First-principles data

product complex of the gas-phase ligand exchange Ti(N(CH3)2)3Cp + AlCl3 → Ti(N(CH3)2)3Cl + AlCpCl2, singlet state by ωB97X-D3(BJ) → Ti-C distance (bond that the reaction breaks) 3.80 Å, Ti-C Mayer bond order (bond that the reaction breaks) 0.06, Al-Cl distance (bond that the reaction breaks) 2.19 Å, Al-Cl Mayer bond order (bond that the reaction breaks) 0.77, Ti-Cl distance (bond that the reaction forms) 2.58 Å, Ti-Cl Mayer bond order (bond that the reaction forms) 0.46